Calculated properties

r2SCAN+rVV10 predicts that the etch step (*Ge)2GeI2 + HI(g) → (*Ge)GeI3 + *GeH (HI breaking the Ge-Ge back bond; once the site has reacted with 1 HI) on germanium (100) surface in the 2×1 reconstruction with one hydrogen atom at each end of every dimer (1.28 nm² slab model) has a Ge-I distance at the transition state (a bond that the reaction forms) of 3.67 Å, a Ge-H distance at the transition state (a bond that the reaction forms) of 1.87 Å, a scissile I–H bond length in the transition structure of 2.47 Å, a TS bond distance of the Ge–Ge bond cleaved in the reaction of 3.11 Å and a TS imaginary frequency (lower bound) of 290 cm^-1.